With DFT (PBEsol), we obtain for P at the Se position (5-fold site) in ThMnSe3 in Cmcm, #63 (5.56% P) (remark: not the ground state) an electronic DOS in a window of about ±0.4 eV centered on the Fermi energy of 0.356 states/eV per atom, a near-EF spin polarization of 28.54 %, a net spin magnetization integrated over the cell of 26.48 μ_B and a largest local magnetic moment (spin contribution) of 3.885 μ_B.
With PBE+D3(BJ), we obtain for Zn6Ga2AlBN8 in P1, #1 a hole effective mass (harmonic mean over directions) of 0.998 m_0 and an excess enthalpy over a mechanical mixture of Cc Zn3GaAlN4 and Cc Zn3GaBN4 of -1.100 meV/atom.
With PET-OMAD-S (machine-learned potential), we obtain for the SrGa2Al2(010) surface in Imm2, #44 (6.7 Å film) a surface energy of 0.75 J m⁻².
With DFT (PBE), we obtain for the (10-11) surface plane of lonsdaleite (carbon) (8.7 Å film, hydrogen-capped) a nucleus-to-nucleus film thickness excluding hydrogen atoms of 8.622 Å and a d_min (non-H atoms only) of 1.528 Å.
With r²SCAN+rVV10, we obtain for Mg at the Sn position (site 5 of 6) in Sn6Ge3Si5 in P1, #1 (1 in 12) (remark: doubtful: it includes the strain energy of another functional's geometry) a substitutional energy of 0.57 eV.
Calculations on lithium tetrathiophosphate in I-42m, #121 with DFT-LDA yield an average ε∞ of 4.508, an orientationally averaged refractive index in the long-wavelength limit of 2.123 and an optical anisotropy Δn (ne − no) of 0.059.
With DFT (PBEsol), we obtain for the fcc nickel(001) surface (10.4 Å film) a mean nearest-neighbor separation of 2.419 Å, an extent of the slab's atomic coordinates along the surface normal of 8.547 Å and a closest atom–atom distance of 2.403 Å.
With DFT-LDA, we obtain for a neutral O-site vacancy (site 1 of 6) in ordered Hf0.75Zr0.25O2 in Amm2, #38 (24-atom cell, from the pure elements) (remark: doubtful: it includes the strain energy of another functional's geometry) a defect formation energy of 6.75 eV.
With DFT (PBE), we obtain for a (001)-oriented slab of Hf2Au (about 12 Å thick) an electronic DOS in a window of about ±0.2 eV centered on the Fermi energy of 1.378 states/eV per atom.
Calculations on Cu2Al3 in P-3m1, #164 with SevenNet-l3i5 (machine-learned potential) yield an average volume per atom of 14.9 A^3/atom.
Calculations on KRb3Ni2O4 in Amm2 with PBE+U (remark: doubtful: it includes the strain energy of another functional's geometry) yield an excess enthalpy over a mechanical mixture of I4/mmm Rb2NiO2 and I4/mmm K2NiO2 of 5.212 meV/atom.
With PET-OMat-S (machine-learned potential), we obtain for the CoPdNi(11-20) surface in P3m1, #156 (7.8 Å film) a surface energy of 1.85 J m⁻².